Crystal & Symmetry & Case & Method & Result \\
\hline
Si & Fd-3m & Si-site As impurity at the 90-degree Shockley partial dislocation, Burgers vector 1/6⟨112⟩, line along ⟨110⟩, glide plane (111), core structure: glide set, with the double-period reconstruction, one defect per 15.4 Å of line & r²SCAN & shortest bond length of As at the dislocation core in the +1 charge state 2.36 Å; Löwdin Q(As), core site, charge state +1 0.06 e; distance from the dislocation core center to the most stable site, q = +1 4.2 Å; excess Voronoi volume, in the undecorated dislocation core, of the lowest-energy site for defect charge +1 -5.9 % \\
GaAs & F-43m & As-core 30° Shockley partial with As on the Ga site,, Burgers vector 1/6⟨112⟩, line along ⟨110⟩, glide plane (111), core structure: glide set, with its core atoms paired along the line, one defect per 16.0 Å of line & r²SCAN & shortest bond length of As at the dislocation core in the 0 charge state 2.54 Å; Löwdin Q(As), core site, charge state 0 0.18 e; distance from the dislocation core center to the most stable site, q = 0 2.2 Å; excess Voronoi volume, in the undecorated dislocation core, of the lowest-energy site for defect charge 0 8.0 % \\
GaN & P6$_{3}$mc & substitutional As on the N site at a pure-edge threading dislocation (b = a), Burgers vector 1/3⟨11-20⟩, line along [0001], glide plane (1-100), core structure: 5/7 ring, one defect per 10.4 Å of line & r²SCAN & shortest bond length of As at the dislocation core in the +2 charge state 1.86 Å; Löwdin Q(As), core site, charge state +2 0.31 e; distance from the dislocation core center to the most stable site, q = +2 0.4 Å; excess Voronoi volume, in the undecorated dislocation core, of the lowest-energy site for defect charge +2 -3.5 % \\